Ti3W(PO4)6 in R3 by r²SCAN → average on-site IFC (Ti) 390 N/m, average on-site IFC (W) 787 N/m, average on-site IFC (P) 976 N/m, average on-site IFC (O) 362 N/m
orthorhombic Cd2GeAs4 in #62, negative charge carriers (e⁻) by r²SCAN + SOC (remark: The undoped crystal's own electrons and holes change the coefficient by 10 μV/K or more up to 10¹⁸ per cm³ at 600 K and up to 10¹⁹ at 900 K, and the second set's often at heavier doping and lower temperature too. Those values hang on the gap, and on giving electrons and holes the same relaxation time. r2SCAN usually makes a gap too narrow. HSE06 gives these bands a gap of 0.66 eV) → maximum PF/τ at room temperature with a Seebeck coefficient of at least 100 μV/K in magnitude 4.9 ×10¹⁰ W/(m K² s)
tetragonal terbium iridium silicide TbIr2Si2 in #139 by r²SCAN → plasma frequency 4.5 eV, rms Fermi velocity √⟨v_F²⟩ 0.56 ×10⁶ m/s, spin-summed Fermi-level DOS 0.40 per eV per atom, electron-phonon coupling strength 0.35, electron-phonon coupling parameter for transport 0.36, phonon energy at which the cumulative transport electron-phonon coupling reaches half its total 14 meV
monoclinic TaAgO2F2 in #11 by r²SCAN → heat capacity per unit mass at constant volume and 298 K 0.342 kJ/(kg K)
YPS4 in I41/acd, at 300 K by r²SCAN → single-grain lattice thermal conductivity κl (a axis, 100 nm grain) 1.1 W m-1 K-1, κL ∥ b (within one 100 nm grain) 1.1 W m-1 K-1, lattice contribution to the thermal conductivity along c within one grain of size 100 nm 1.2 W m-1 K-1
Li4MoO5 in P-1 by r²SCAN → heat capacity per unit mass at constant volume and 298 K 0.906 kJ/(kg K)
monoclinic barium bismuth aluminum sulfide BaBiAlS4 in #11 by r²SCAN + SOC → undoped Seebeck coefficient at 900 K in the density-of-states scattering model 623 μV/K
monoclinic magnesium manganese indium sulfide Mg2MnIn3S8 in #12 by r²SCAN → arithmetic mean of the phonon frequencies 208 cm^-1, first-moment Debye temperature 400 K, largest phonon band gap 10 cm^-1, ZPE 38.7 meV per atom, heat capacity per unit mass at constant volume and 298 K 0.450 kJ/(kg K)